Calculated properties

Task: estimate the DD-RSH-CAM with spin-orbit coupling result for Ca2Pd3O8 (space group R-3m).
Answer: calculated excess of the least direct gap over the band gap by DD-RSH-CAM 0.03 eV

Task: estimate the DD-RSH-CAM with spin-orbit coupling result for Ca₂Pt₃O₈ (space group R3̄m).
Answer: calculated excess of the least direct gap over the band gap by DD-RSH-CAM 0.16 eV

Task: estimate the DD-RSH-CAM with spin-orbit coupling result for ZnO (space group F4̄3m).
Answer: calculated excess of the least direct gap over the band gap by DD-RSH-CAM 0.00 eV

Task: estimate the DD-RSH-CAM result for Sc₂Si₂O₇ (space group P2₁/c).
Answer: calculated excess of the least direct gap over the band gap by DD-RSH-CAM 0.04 eV